Calculated properties

1. Ge2 In3 Mg3 Ni1 [P31m]: r2SCAN density of electronic states g(E) within roughly 0.4 eV on either side of the Fermi level 0.250 states/eV per atom